Cd2OBr2 [P3m1] by r2SCAN+rVV10 with independent particles and r2SCAN+rVV10's gap, where absorption reaches 1 per μm => photon energy at which absorption reaches 1 per μm 2.01 eV